Computed values

1. Cs₂NaYCl₆ (cesium sodium yttrium chloride) (space group Fm3̄m): GGA-PBEsol average electron effective mass 1.35 m0
2. GeRu₂Si (space group P2₁), -1% biaxial strain in the (001) plane: GGA-PBEsol distance from Ge to its farthest first-shell neighbor 3.001 angstrom, relative change in the (001) interplanar spacing 1.195 %